At the r²SCAN level, Ca3Ga2Ge3 (Cmcm, #63) shows a mean interband ε″ (800–2500 nm) of 18.